Q: What does r²SCAN+rVV10 give for 2L-Nb2CuS4?
A: The normal interface stiffness (K_nn) is 79.8 GPa/nm, the shear stiffness is 11.4 GPa/nm and the interlayer gap measured between outermost atom centers is 3.040 Å.

Q: What does r²SCAN+rVV10 give for 2L-ScOI (remark: this method failed a lab check: normal stiffness)?
A: The normal interface stiffness (K_nn) is 37.8 GPa/nm.

Q: What does r²SCAN+rVV10 give for 2L-Hg3AsSe4I (remark: this method failed a lab check: normal stiffness)?
A: The normal interface stiffness (K_nn) is 43.9 GPa/nm.

Q: What does r²SCAN+rVV10 give for 2L-ZrBr (remark: this method failed a lab check: normal stiffness)?
A: The normal interface stiffness (K_nn) is 55.9 GPa/nm.

Q: What does r²SCAN+rVV10 give for 2L-IrTe2?
A: The normal interface stiffness (K_nn) is 117.4 GPa/nm, the shear stiffness is 45.4 GPa/nm and the interlayer gap measured between outermost atom centers is 2.677 Å.

Task: estimate the r²SCAN+rVV10 result for 2L-MnBi2Te4.
Answer: normal interface stiffness (K_nn) 30.5 GPa/nm, shear stiffness 14.8 GPa/nm and interlayer gap measured between outermost atom centers 3.071 Å

Q: What does r²SCAN+rVV10 give for 2L-TaCoTe2?
A: The normal interface stiffness (K_nn) is 61.6 GPa/nm, the shear stiffness is 14.2 GPa/nm and the interlayer gap measured between outermost atom centers is 2.757 Å.

Task: estimate the r²SCAN+rVV10 result for bilayer (IO)2SO4 (remark: this method failed a lab check: normal stiffness).
Answer: normal interface stiffness (K_nn) 86.4 GPa/nm